Simulation summary

Compound	Space group	System	Theory	net magnetization [μB per atom]
TiMoCo	P3m1	on the lattice of WMoCo	PBEsol	0.2